First-principles data

amorphous Nb2O5, reaction Nb-O + NH3 → Nb-NH2 + H-O of one molecule with one Nb-O bond, at one 2 Å bond picked as typical, with the attacked Nb bonded to 6 O, and the leaving O to 2 Nb at an angle of 148° to the bond by r²SCAN on r²SCAN+rVV10 geometries (remark: not checked against measurements; a learned potential made the glass; other bonds change too; the search is unsure in glasses with a metal) => reactant complex energy with respect to the isolated molecule and the empty glass -0.67 eV
Y2Si2O7 glass, reaction Si-O + HF → Si-F + H-O of one molecule with one Si-O bond, one bond chosen as representative, 1.67 Å long, coordination 4 O at the attacked Si and 2 Si at the leaving O, angle at that O 123° by r²SCAN+rVV10 (remark: not checked against measurements; a learned potential made the glass; the search is unsure in glasses with a metal) => reactant complex energy with respect to the isolated molecule and the empty glass -1.04 eV
silicon-rich hydrogenated amorphous silicon nitride (SiN:H) with 13% H (modelled as Si52N56H16), reaction Si-Si + NH3 → Si-NH2 + H-Si of one molecule with one Si-Si bond, at one 2.37 Å bond picked as typical, with the attacked Si bonded to 2 N and 2 Si, and the leaving Si to 1 H, 2 N and 1 Si at angles of 100°, 114° and 119° to the bond by r²SCAN+rVV10 (remark: not checked against measurements; the glass is a bond-switching model) => reactant complex energy with respect to the isolated molecule and the empty glass -0.60 eV
amorphous InGaZnO4, reaction In-O + NH3 → In-NH2 + H-O of one molecule with one In-O bond, at one 2.13 Å bond picked as typical, with the attacked In bonded to 5 O, and the leaving O to 1 Ga, 2 Zn and 1 In at angles of 110°, 114° and 116° to the bond by r²SCAN on r²SCAN+rVV10 geometries (remark: not checked against measurements; a learned potential made the glass; other bonds change too; the search is unsure in glasses with a metal) => reactant complex energy with respect to the isolated molecule and the empty glass 0.27 eV
LaAlO3 glass, reaction La-O + H2 → La-H + H-O of one molecule with one La-O bond, at a representative 2.68 Å La–O bond, with the attacked La coordinated by 6 O, and the leaving O by 1 Al and 3 La at 92°, 100° and 141° to that bond by rev-vdW-DF2 on r²SCAN+rVV10 geometries (remark: not checked against measurements; a learned potential made the glass; other bonds change too; the search is unsure in glasses with a metal) => reactant complex energy with respect to the isolated molecule and the empty glass 0.94 eV
As2Se3 glass, reaction As-As + HF → As-F + H-As of one molecule with one As-As bond, typical single bond, r = 2.52 Å, attacked As (2 Se, 1 As), leaving As (2 Se, 1 As, at 93° and 106° to the bond) by r²SCAN on r²SCAN+rVV10 geometries (remark: not checked against measurements; a learned potential made the glass) => reactant complex energy with respect to the isolated molecule and the empty glass 0.03 eV
amorphous GeSe, reaction Ge-Se + HF → Ge-F + H-Se of one molecule with one Ge-Se bond, at one 2.4 Å bond picked as typical, with the attacked Ge bonded to 4 Se, and the leaving Se to 2 Ge at an angle of 98° to the bond by r²SCAN on r²SCAN+rVV10 geometries (remark: not checked against measurements; a learned potential made the glass) => reactant complex energy with respect to the isolated molecule and the empty glass -0.10 eV
methylated silica glass (SiCOH) with three Si atoms per methyl group (simulation cell Si30C10O55H30), reaction Si-CH3 + HBr → Si-Br + CH4 of one molecule with one Si-CH3 bond, attack on Si bonded to 3 O and 1 C, cleaving one 1.84 Å bond to C that carries 3 H and 1 Si, at 111°, 111° and 111° to that bond, site chosen for low TS energy by r²SCAN on r²SCAN+rVV10 geometries (remark: not checked against measurements; the glass is a bond-switching model) => reactant complex energy with respect to the isolated molecule and the empty glass -0.15 eV
GeS2 glass, reaction Ge-S + H2S → Ge-SH + H-S of one molecule with one Ge-S bond, one bond chosen as representative, 2.26 Å long, coordination 4 S at the attacked Ge and 2 Ge at the leaving S, angle at that S 82° by r²SCAN on r²SCAN+rVV10 geometries (remark: not checked against measurements; a learned potential made the glass) => reactant complex energy with respect to the isolated molecule and the empty glass 1.07 eV
amorphous WO3, reaction W-O + H2O → W-OH + H-O of one molecule with one W-O bond, at one 1.84 Å bond picked for a low product, with the attacked W bonded to 4 O, and the leaving O to 2 W at an angle of 122° to the bond by PBE0-D3(BJ) on r²SCAN+rVV10 geometries (remark: not checked against measurements; a learned potential made the glass; other bonds change too; its cells are open ones, with large voids; the search is unsure in glasses with a metal) => reactant complex energy with respect to the isolated molecule and the empty glass -0.48 eV
GeO2 glass, reaction Ge-O + NH3 → Ge-NH2 + H-O of one molecule with one Ge-O bond, one bond chosen as representative, 1.77 Å long, coordination 4 O at the attacked Ge and 2 Ge at the leaving O, angle at that O 113° by r²SCAN+rVV10 (remark: not checked against measurements; a learned potential made the glass; other bonds change too) => reactant complex energy with respect to the isolated molecule and the empty glass -1.22 eV
La2Si2O7 glass, reaction Si-O + H2 → Si-H + H-O of one molecule with one Si-O bond, single typical site, bond length 1.63 Å, target Si coordination: 4 O, leaving O coordination: 1 Si and 2 La, angles to the bond at O: 103°, 134° by r²SCAN+rVV10 (remark: not checked against measurements; a learned potential made the glass; other bonds change too; the search is unsure in glasses with a metal) => reactant complex energy with respect to the isolated molecule and the empty glass 0.38 eV
porous OSG (SiCOH) with CH3/Si = 2/3 (Si27C18O45H54 cell), reaction Si-O + CH3OH → Si-OCH3 + H-O of one molecule with one Si-O bond, one bond chosen as representative, 1.62 Å long, coordination 3 O + 1 C at the attacked Si and 2 Si at the leaving O, angle at that O 139° by rev-vdW-DF2 on r²SCAN+rVV10 geometries (remark: not checked against measurements; the glass is a bond-switching model) => reactant complex energy with respect to the isolated molecule and the empty glass -0.39 eV
Al3O3N glass, reaction Al-O + HBr → Al-Br + H-O of one molecule with one Al-O bond, one representative bond, length 1.76 Å, reacting Al center with 2 O and 2 N neighbors, departing O with 3 Al at 93° and 137° relative to the bond by PBE0-D3(BJ) on r²SCAN+rVV10 geometries (remark: not checked against measurements; a learned potential made the glass; other bonds change too; the search is unsure in glasses with a metal) => reactant complex energy with respect to the isolated molecule and the empty glass 4.09 eV
GeSe2 glass, reaction Se-Se + H2 → Se-H + H-Se of one molecule with one Se-Se bond, one 2.34 Å bond taken as representative, with the attacked Se bonded to 1 Se and 1 Ge and the leaving Se bonded to 1 Se and 1 Ge at an angle of 102° to the bond by rev-vdW-DF2 on r²SCAN+rVV10 geometries (remark: not checked against measurements; a learned potential made the glass) => reactant complex energy with respect to the isolated molecule and the empty glass 0.16 eV
Ga2O3 glass, reaction Ga-O + NH3 → Ga-NH2 + H-O of one molecule with one Ga-O bond, one bond chosen as representative, 2.01 Å long, coordination 6 O at the attacked Ga and 3 Ga at the leaving O, angles to the bond at that O 112° and 136° by rev-vdW-DF2 on r²SCAN+rVV10 geometries (remark: not checked against measurements; a learned potential made the glass; other bonds change too; the search is unsure in glasses with a metal; includes a lasting rearrangement of the glass) => reactant complex energy with respect to the isolated molecule and the empty glass 1.42 eV
amorphous SiO2 with one OH group to six Si (modelled as Si36O75H6), reaction Si-O + CH3OH → Si-OCH3 + H-O of one molecule with one Si-O bond, at one 1.63 Å bond picked for a low transition state, with the attacked Si bonded to 4 O, and the leaving O to 2 Si at an angle of 138° to the bond by r²SCAN+rVV10 (remark: not checked against measurements; the glass is a bond-switching model) => reactant complex energy with respect to the isolated molecule and the empty glass -0.65 eV
amorphous C96H54 (a-C:H, [H] = 36 at.%), reaction C=C + HCl → C(Cl)-CH of one molecule with one C=C bond, at one 1.32 Å bond picked as typical, with the attacked C bonded to 3 C, and the double bond's other C to 1 H and 2 C at angles of 117° and 122° to the bond by PBE0-D3(BJ) on r²SCAN+rVV10 geometries (remark: not checked against measurements; the glass is a bond-switching model) => reactant complex energy with respect to the isolated molecule and the empty glass 0.98 eV
ZnSnO3 glass, reaction Zn-O + H2O → Zn-OH + H-O of one molecule with one Zn-O bond, reaction at one typical 1.99 Å bond, where the attacked Zn has 4 O ligands and the departing O binds 4 Zn at 90°, 109° and 113° to that bond by rev-vdW-DF2 on r²SCAN+rVV10 geometries (remark: not checked against measurements; a learned potential made the glass; other bonds change too; the search is unsure in glasses with a metal; the energy may include a settling of the glass) => reactant complex energy with respect to the isolated molecule and the empty glass -0.05 eV
PSG with a 1:8 P:Si atomic ratio (modeled as Si32P4O74), reaction P-O + CH3OH → P-OCH3 + H-O of one molecule with one P-O bond, single site picked for low TS energy, d(P–O) = 1.58 Å, attacked P coordination 4 O, leaving O coordination 1 P + 1 Si, ∠P–O–Si = 137° by r²SCAN on r²SCAN+rVV10 geometries (remark: not checked against measurements; the glass is a bond-switching model) => reactant complex energy with respect to the isolated molecule and the empty glass -0.27 eV
hydrogenated amorphous SiC with 42 atomic percent hydrogen (simulated as Si40C44H60), reaction Si-C + CH3OH → Si-OCH3 + H-C of one molecule with one Si-C bond, at one 1.88 Å bond picked as typical, with the attacked Si bonded to 3 C and 1 Si, and the leaving C to 2 H and 2 Si at angles of 101°, 113° and 116° to the bond by r²SCAN+rVV10 (remark: not checked against measurements; the glass is a bond-switching model) => reactant complex energy with respect to the isolated molecule and the empty glass -0.05 eV
Si4O5N2 glass, reaction Si-N + HCl → Si-Cl + H-N of one molecule with one Si-N bond, for one typical Si–N bond of length 1.73 Å, Si bound to 2 O and 2 N, departing N bound to 3 Si, Si–N–Si angles of 123° and 125° to this bond by r²SCAN on r²SCAN+rVV10 geometries (remark: not checked against measurements; a learned potential made the glass) => reactant complex energy with respect to the isolated molecule and the empty glass 0.74 eV
amorphous Si2N2O, reaction Si-N + H2S → Si-SH + H-N of one molecule with one Si-N bond, at one 1.73 Å bond picked as typical, with the attacked Si bonded to 1 O and 3 N, and the leaving N to 3 Si at angles of 108° and 111° to the bond by PBE0-D3(BJ) on r²SCAN+rVV10 geometries (remark: not checked against measurements; a learned potential made the glass) => reactant complex energy with respect to the isolated molecule and the empty glass -0.09 eV
amorphous SiOCN (hydrogen content 11 at.%, cell composition Si40O40N18C10H14), reaction Si-O + HBr → Si-Br + H-O of one molecule with one Si-O bond, single reaction site picked for a low TS: breaking bond 1.63 Å, first shell of attacked Si 4 O, first shell of leaving O 2 Si, angle at leaving atom 144° by rev-vdW-DF2 on r²SCAN+rVV10 geometries (remark: not checked against measurements; the glass is a bond-switching model) => reactant complex energy with respect to the isolated molecule and the empty glass -0.60 eV
amorphous SiBCN (hydrogen content 8 at.%, cell composition Si28B24N54C8H10), reaction B-N + CH3OH → B-OCH3 + H-N of one molecule with one B-N bond, for a typical B–N bond of 1.43 Å, with 2 N and 1 C neighbors on the attacked B and 2 B and 1 Si on the leaving N, whose other bonds make angles of 107° and 120° with this bond by r²SCAN on r²SCAN+rVV10 geometries (remark: not checked against measurements; the glass is a bond-switching model; this glass's gap and easiest reactions may be those of defects) => reactant complex energy with respect to the isolated molecule and the empty glass -0.54 eV
FSG (SiOF) with 7 at.% F (modeled as Si36F8O68), reaction Si-F + H2S → Si-SH + HF of one molecule with one Si-F bond, for one reaction site picked to give a low-energy transition state, where F bonded to 1 Si is displaced from Si bonded to 1 F and 3 O, breaking a 1.58 Å bond by r²SCAN+rVV10 (remark: not checked against measurements; the glass is a bond-switching model) => reactant complex energy with respect to the isolated molecule and the empty glass -0.49 eV
hydrogenated amorphous silicon carbonitride (SiCN:H) with 21% H (modelled as Si46N32C26H28), reaction Si-N + HCl → Si-Cl + H-N of one molecule with one Si-N bond, at one 1.71 Å bond picked for a low transition state and as typical, with the attacked Si bonded to 1 H and 3 N, and the leaving N to 1 H and 2 Si at angles of 92° and 131° to the bond by r²SCAN on r²SCAN+rVV10 geometries (remark: not checked against measurements; the glass is a bond-switching model; this glass's gap and easiest reactions may be those of defects) => reactant complex energy with respect to the isolated molecule and the empty glass -0.29 eV
Hf2Si2O5N2 glass, reaction Si-O + H2 → Si-H + H-O of one molecule with one Si-O bond, at one Si–O bond, 1.61 Å long, picked to give a low transition state, the attacked Si bound to 3 O and 1 N and the leaving O bound to 1 Si and 1 Hf at 97° to the bond by PBE0-D3(BJ) on r²SCAN+rVV10 geometries (remark: not checked against measurements; a learned potential made the glass; other bonds change too; the search is unsure in glasses with a metal) => reactant complex energy with respect to the isolated molecule and the empty glass 0.41 eV
borophosphosilicate glass with three B and two P to 14 Si (modelled as Si28B6P4O75), reaction Si-O + HCl → Si-Cl + H-O of one molecule with one Si-O bond, at one 1.61 Å bond picked for a low transition state, with the attacked Si bonded to 4 O, and the leaving O to 2 Si at an angle of 140° to the bond by PBE0-D3(BJ) on r²SCAN+rVV10 geometries (remark: not checked against measurements; the glass is a bond-switching model) => reactant complex energy with respect to the isolated molecule and the empty glass 0.08 eV
In2O3 glass, reaction In-O + NH3 → In-NH2 + H-O of one molecule with one In-O bond, a single bond of length 2.21 Å selected for low TS energy, target In bound to 5 O, departing O bound to 4 In at 86°, 94° and 146° from the bond by PBE0-D3(BJ) on r²SCAN+rVV10 geometries (remark: not checked against measurements; a learned potential made the glass; other bonds change too; the search is unsure in glasses with a metal; counted from a lower form of the glass) => reactant complex energy with respect to the isolated molecule and the empty glass 0.19 eV
borosilicate glass with a 4:15 molar ratio of boron to silicon (model composition Si30B8O72), reaction B-O + H2 → B-H + H-O of one molecule with one B-O bond, scission of one 1.38 Å bond chosen for its low-energy product, with 3 O around the attacked boron and 2 B subtending 130° at the leaving oxygen by rev-vdW-DF2 on r²SCAN+rVV10 geometries (remark: not checked against measurements; the glass is a bond-switching model) => reactant complex energy with respect to the isolated molecule and the empty glass -0.13 eV
x = 1.5 composition of a-SiOₓ modeled by Si44O66, reaction Si-Si + HCl → Si-Cl + H-Si of one molecule with one Si-Si bond, at one 2.3 Å bond selected for low transition-state energy, attacked Si coordinated by 2 O and 2 Si, leaving Si by 3 O and 1 Si, its other bonds at 107°, 108° and 116° to the breaking bond by r²SCAN+rVV10 (remark: not checked against measurements; the glass is a bond-switching model) => reactant complex energy with respect to the isolated molecule and the empty glass -0.43 eV